Calculated properties

[transition-state theory on r2SCAN+rVV10] single Au adatom at a close-packed step of Pt(100) (remark: this method missed its lab check on barriers; the program warned about an electronic state): rate per path of hopping along the step's foot (25 °C) = 190000 s⁻¹, rate per path of hopping along the step's foot (100 °C) = 5.1e+06 s⁻¹, rate per path of hopping along the step's foot (250 °C) = 2.2e+08 s⁻¹, rate per path of hopping along the step's foot (400 °C) = 1.8e+09 s⁻¹